Simulation summary

monoclinic Na<sub>2</sub>Ag<sub>3</sub>Sb<sub>5</sub>Te<sub>10</sub> (C2/m) / HSE06 / calculated energy band gap 0.47 eV
tetragonal Zn<sub>3</sub>BeTe<sub>4</sub> (I-42m) / r2SCAN / high-frequency dielectric constant 7.61
Sr2AgO2I2 (I4/mmm) / phonons alone in PBEsol, at 300 K / electronic mean free path ℓ at T = 300 K 12.8 nm
Ca6BiAsN2 (Fm-3m) / r2SCAN / magnetic moment per atom 0.00 Bohr magnetons per atom
rhombohedral Hf<sub>2</sub>SnC (hafnium tin carbide) (R-3m) / r2SCAN / E<sub>form</sub> -0.77 eV/atom
orthorhombic IrSbS (Pmn2<sub>1</sub>) / HSE06 / calculated minimum vertical gap between the valence and conduction bands 2.41 eV
tetragonal Nb<sub>5</sub>Ge<sub>2</sub>B (I4/mcm) / r2SCAN / cell volume per atom 15.5 Å³ per atom
trigonal GaAl<sub>3</sub>N<sub>4</sub> (P-3m1) / HSE06 / cell volume per atom 8.6 Å³ per atom
CaCd2Ge2 (I4/mmm) / r2SCAN / maximum zone-center phonon frequency without the nonanalytic correction 224 cm^-1 / frequency of the lowest-lying optical mode 50 cm^-1 / vibrational frequency of calcium moving in phase with its own copies 108 cm^-1
hexagonal KTaTe<sub>2</sub> (P6<sub>3</sub>/mmc) / HSE06+D3 / calculated minimum vertical gap between the valence and conduction bands 1.29 eV / crystal density 7.65 g/cm^3
smithsonite (ZnCO3) (R-3c) / DD-r2SCANH with spin-orbit coupling / lowest direct band-to-band transition energy minus band gap in DD-r2SCANH 0.99 eV
BaAu2As2 (I4/mmm) / r2SCAN / E<sub>form</sub> -0.57 eV/atom
tetragonal LaRuGe (P4/nmm) / PBEsol / line resistivity at 8 nm linewidth and 300 K (square cross-section) 54.1 μΩ·cm
rock-salt lanthanum monotelluride / phonons alone in r2SCAN, at 300 K / electronic mean free path ℓ at T = 300 K 5.0 nm
orthorhombic Ti<sub>4</sub>NiH<sub>5</sub> (Imm2) / r2SCAN / crystal density 4.75 g/cm^3 / E<sub>hull</sub> (compound itself excluded from the hull) 34 meV atom⁻¹ / atomisation energy per atom 3.96 eV/atom / N(E<sub>F</sub>) 0.50 per eV per atom
rhombohedral AgNO<sub>3</sub> (silver nitrate) (R3c) / G0W0 from r2SCAN (with r2SCAN's spin-orbit coupling added) / calculated min. direct gap (G0W0, incl. SOC) 4.58 eV / smallest vertical gap minus band gap by single-shot GW including spin-orbit effects 0.24 eV